DFT results

When the (0 0 1) Ti5Ru6Al surface (Immm, #71) (12.9 Å film) is calculated with r2SCAN, the mean distance to the nearest neighbour is 2.573 Å, the distance between the film's outermost nuclei is 10.81 Å and the shortest distance between two atoms is 2.514 Å.

We ran HSE06 on the (11-20) CdInAsS surface (R3m, #160) (8.5 Å film) and found that its surface energy is 0.43 J/m².

When a neutral Al-on-Cr antisite defect in CrFe2Al (P4/mmm, #123) (32-atom cell) is calculated with PBEsol, the density of states within about 0.4 eV of the Fermi level is 1.008 states/eV per atom, the spin polarisation near the Fermi level is 10.24 %, the net spin moment of the cell is 2.189 μB and the largest spin moment on one atom is 0.560 μB.

When S incorporated on the Te sublattice (next to 4 Hg) in CdHgSeTe (P-4m2, #115) (1 in 8) is calculated with r2SCAN+D3(BJ)-ATM, the calculated gap between filled and empty levels is 0.126 eV.

When a neutral N interstitial in Sc2MnPt9 (P4/mmm, #123) (24-atom cell) is calculated with PBEsol+DMFT, the largest lasting moment of a d shell in the paramagnet is 3.919 μB and the largest instantaneous moment of a d shell is 4.013 μB.

When K2NbCl2Br4 (C2/m, #12) is calculated with PET-OMAD-S (machine-learned potential), the volume is 29.2 Å³ per atom.

When a neutral Lu-site vacancy in LuSi2NbO8 (I-4, #82) (60-atom cell, from the pure elements) is calculated with revTPSS (remark: doubtful: it includes the strain energy of another functional's geometry), the defect formation energy is 15.01 eV.

When the (101) surface of IrIn2 (I4/mcm) (4.3 Å film) is calculated with r2SCAN+rVV10, the surface energy is 1.12 J/m².

We ran revTPSS on CoRhAs2S2 (P21, #4) (remark: doubtful) and found that its mean electron mass is 0.62 electron masses.

We ran r2SCAN+SOC on the (1 0 0) La5IrGa2 surface (Pbam, #55) (19.8 Å film) (remark: doubtful: it includes the strain energy of another functional's geometry) and found that its surface energy is 0.74 J/m².

When ScTa2Ru (Immm, #71) is calculated with PET-OMat-S (machine-learned potential) (remark: without LO-TO splitting), the top optical phonon is 257 cm⁻¹.

When S incorporated on the N sublattice (site 2 of 8) in ordered Sc0.5In0.5N (R3m, #160) (1 in 24) is calculated with LDA (remark: doubtful: it includes the strain energy of another functional's geometry), the substitution energy is 1.11 eV.

We ran PET-OMat-S (machine-learned potential) on the (110) surface of Mg3Ir2Ag (P4/mmm) (11.2 Å film) and found that its surface energy is 1.32 J/m².

When the (10-10) Ti3Ir2NiGa3 surface (P-62m, #189) (6.1 Å film) is calculated with vdW-DF-cx, the density of states within about 0.2 eV of the Fermi level is 1.072 states/eV per atom.

We ran TM on the (1 1 0) Sc2ZrPd surface (P4/mmm, #123) (11.6 Å film) and found that its work function is 3.56 eV.

When YCuIn (P-62m, #189) is calculated with SG4 (remark: doubtful: it includes the strain energy of another functional's geometry), the energy of formation is -0.46 eV per atom.